Simulation summary

Task: estimate the r2SCAN+rVV10 with HSE06 band edges result for P4bm Ba2TiSi2O8(100) on R-3m B6O(10-11).
Answer: E$_v$(film) - E$_v$(substrate) -2.89 eV and E$_c$(film) - E$_c$(substrate) 0.171 eV

Q: What does r2SCAN+rVV10 with HSE06 band edges give for cubic NaF(100)/tetragonal BaTe$_3$(100)?
A: The E$_v$(film) - E$_v$(substrate) is -2.99 eV and the E$_c$(film) - E$_c$(substrate) is 4.46 eV.

Q: What does r2SCAN+rVV10 with HSE06 band edges give for tetragonal Si$_3$Ge(110) [diamond structure (100)]/hexagonal MoSe$_2$(0001)?
A: The E$_v$(film) - E$_v$(substrate) is 0.613 eV and the E$_c$(film) - E$_c$(substrate) is 0.0367 eV.

Task: estimate the r2SCAN+rVV10 with HSE06 band edges result for cubic RbF(100)/tetragonal PbTiO$_3$(100), fit 2.
Answer: E$_v$(film) - E$_v$(substrate) -3.85 eV and E$_c$(film) - E$_c$(substrate) 1.03 eV

Task: estimate the r2SCAN+rVV10 with HSE06 band edges result for hexagonal InN(11$\bar{2}$0)/cubic BaSnO$_3$(100).
Answer: E$_v$(film) - E$_v$(substrate) 2.07 eV and E$_c$(film) - E$_c$(substrate) 0.167 eV

Q: What does r2SCAN+rVV10 with HSE06 band edges give for Pbam Ca2SnO4(010) on Imma Zn2SnO4(001) [spinel (100)]?
A: The E$_v$(film) - E$_v$(substrate) is -1.26 eV and the E$_c$(film) - E$_c$(substrate) is 0.397 eV.

Q: What does r2SCAN+rVV10 with HSE06 band edges give for hexagonal GaN(10$\bar{1}$0)/orthorhombic AlInN$_2$(110) [wurtzite (10-10)], fit 2?
A: The E$_v$(film) - E$_v$(substrate) is 0.0488 eV and the E$_c$(film) - E$_c$(substrate) is 0.733 eV.

Q: What does r2SCAN+rVV10 with HSE06 band edges give for rhombohedral MgCN$_2$(01$\bar{1}$2)/trigonal GeO$_2$(10$\bar{1}$0)?
A: The E$_v$(film) - E$_v$(substrate) is 1.67 eV and the E$_c$(film) - E$_c$(substrate) is 1.26 eV.